Computed values

r²SCAN run on IrNi2Sc3 [P-3m1, #164] finished: H2 uptake by weight in the first reaction step = 0.23 %
r²SCAN run on Ni2PbSc2 [Cmmm, #65] finished: H2 uptake by weight in the first reaction step = 0.30 %
GGA-PBEsol run on Ni2Sc6Si [Immm, #71], species: H2, start: crystal finished: H2 uptake by weight in the first reaction step = 0.16 %
r²SCAN run on Ge3Nb5 [I4/mcm, #140] finished: H2 uptake by weight in the first reaction step = 0.15 %
r²SCAN run on Zr5Mn [Cmmm] finished: H2 uptake by weight in the first reaction step = 0.89 %
r²SCAN run on Ru3ZnZr8 [P4/mmm, #123] finished: H2 uptake by weight in the first reaction step = 0.37 %